Simulation summary

compound; case; functional; remark; result
hydroxylated m-ZrO2(001) with 7.5 bridging OH per nm²; "reaction O-H* + O-Ta(NMe2)4* → (O)2Ta(NMe2)3* + HNMe2 (later ligand exchange; following O-H* + Ta(NMe2)5 → O-Ta(NMe2)4* + HNMe2; the grafted Ta is bonded to two O of the surface), computational cell spanning 1.07 nm^2"; r²SCAN+rVV10; not checked against measurements; "reaction energy (to the separated products, at the best site found) 0.72 eV; reaction energy (to the adsorbed products, before desorption) -0.41 eV"
reaction Ni(EtCp)* + H* → Ni* + EtCpH* on Ni/Si-terminated NiSi(010) (axes b < a < c); EtCpH: 1-ethylcyclopentadiene; RPBE//rev-vdW-DF2; this method puts whole depositions too far uphill; reaction energy (each species adsorbed separately) -0.25 eV
the reaction Si2H6* → SiH3SiH2* + H* on Si-terminated CoSi2(111) precovered with 0.7 iPr-dad per nm²; 1.49 nm² cell, iPr-dad: 1,4-diisopropyl-1,4-diazabutadiene; rev-vdW-DF2; not checked against measurements; reaction energy (each species adsorbed separately) -1.06 eV
SiC (4H polytype, (000-1) surface, each top C singly H-terminated); "etch step (*Si)CH3 + *Si-H → *Si-*Si + CH4(g) (CH4 leaving, with a neighbour's H; once the site has reacted with 2 H2), lateral cell size: 0.98 nm²"; RPBE//r²SCAN+rVV10; "r2SCAN+rVV10 missed its lab check on desorption; may include the relief of strain in an etched pit; on the hexagonally stacked one of this polytype's two terraces; other bonds change too"; "reaction energy (to the separated products) -1.65 eV; desorption energy of the gaseous product -0.08 eV"
N2H4* → 2 NH2* step on the Mo(110) surface at an EtCp precoverage of 2.3 per nm²; periodic surface cell of 1.75 square nanometres; rev-vdW-DF2; not checked against measurements; reaction energy (each species adsorbed separately) -2.80 eV
AlCl3* dissociation to AlCl2* + Cl* on AlCl/Ir(111) with 4.8 AlCl species/nm²; periodic surface cell of 1.03 square nanometres; rev-vdW-DF2; "this method puts whole depositions too far uphill; an adsorbed state may be short-lived"; reaction energy (each species adsorbed separately) 0.08 eV
cyclo[C(CH3)(O)CHCCHCH]* + O* → cyclo[C(CH3)(O)CHCCCH]* + OH* on Rh(100); -; optB88-vdW//rev-vdW-DF2; not checked against measurements; reaction energy (each species adsorbed separately) 0.09 eV
CNH2* dissociation into NH2* and C* on the Al/Ru-terminated RuAl(110) surface; -; optB88-vdW//rev-vdW-DF2; not checked against measurements; reaction energy (each species adsorbed separately) 0.06 eV
HCN* → CH* + N* on η2-CuAl(001) (Al/Cu-terminated, axis convention b < c < a); -; RPBE//rev-vdW-DF2; not checked against measurements; reaction energy (each species adsorbed separately) 0.15 eV
clean GaN(10-10); etch step ClF3(g) → ClF (on 1 N) + 2 F (each on 1 Ga) (ClF3 breaking its Cl-F bond), lateral cell size: 0.99 nm²; r²SCAN+rVV10; "not checked against measurements; the path was followed in a higher electronic state"; reaction energy (from the separated reactants to the product) -5.02 eV
bare β-phase Si3N4 (0001) surface; "reaction SiCl3* → SiCl2* + Cl* (further dissociation; following Si2Cl6 → SiCl3* + SiCl3*; the grafted Si is bonded to one N of the surface; SiCl3 = trichlorosilyl), 1.50 nm² simulation cell"; rev-vdW-DF2//r²SCAN+rVV10; "not checked against measurements; the starting surface has a lower form"; reaction energy (to the product, at the best site found) -0.69 eV
amorphous CaMgSi2O6; reaction Ca-O + HF → Ca-F + H-O of one molecule with one Ca-O bond, at one 2.29 Å bond picked for a low transition state, with the attacked Ca bonded to 7 O, and the leaving O to 1 Si, 1 Mg and 1 Ca at angles of 93° and 143° to the bond; rev-vdW-DF2 on r²SCAN+rVV10 geometries; "the same calculation in r2SCAN+rVV10 missed its lab check on reaction energies; a learned potential made the glass; other bonds change too; the search is unsure in glasses with a metal; the molecule falls apart with no barrier; includes a lasting rearrangement of the glass"; reaction energy (from the free gas and the empty glass, negative if favourable) -1.61 eV